DFT (r2SCAN) predicts that Zn5Ga9Ge5BN20 (I-4) has a bulk elastic modulus of 198 GPa.
DFT (r2SCAN) gives orthorhombic MgGa2O4 (Imma, #74) a bulk elastic modulus of 189 GPa. Measurements on MgGa2O4 (spinel, Fd-3m) find a bulk modulus of 192 GPa (single crystal, 298 K, derived from measured elastic stiffnesses).
DFT (r2SCAN) gives hexagonal Ca2PbO4 (P-62m, #189) a bulk elastic modulus of 115 GPa.
r²SCAN+rVV10 gives triclinic K11In(PO4)4 (P1, #1) a bulk elastic modulus of 42 GPa.
DFT (r2SCAN) predicts that cubic Be8BC3 (Pm-3m, #221) has a bulk elastic modulus of 189 GPa.
r²SCAN+U predicts that LiCu2GaTi2O8 (Imm2) has a bulk elastic modulus of 146 GPa.
r²SCAN+rVV10 gives orthorhombic Sr2MgBi2 (Cmc21, #36) a bulk elastic modulus of 31 GPa.
r²SCAN+U gives monoclinic CoCr(BO3)2 (P2/c, #13) a bulk elastic modulus of 206 GPa.
r²SCAN+rVV10 predicts that orthorhombic NbSbO4 (Pna21, #33) has a bulk elastic modulus of 84 GPa.
DFT (r2SCAN) gives orthorhombic Zr4O5N2 (Fmm2, #42) a bulk elastic modulus of 208 GPa.
DFT (r2SCAN) predicts that cubic Lu3AlO6 (Ia-3, #206) has a bulk elastic modulus of 170 GPa.
r²SCAN+rVV10 gives trigonal CuGaSiP2S (P31, #144) a bulk elastic modulus of 96 GPa.
DFT (r2SCAN) gives rhombohedral Nb5C4O (R-3m, #166) a bulk elastic modulus of 274 GPa.
r²SCAN+rVV10 predicts that MgZnSb4 (P21/c) has a bulk elastic modulus of 39 GPa.
DFT (r2SCAN) predicts that CeCmO4 (P4/nmm) has a bulk elastic modulus of 178 GPa.
r²SCAN+rVV10 gives α-LaS2 (P21/c) a bulk elastic modulus of 77 GPa.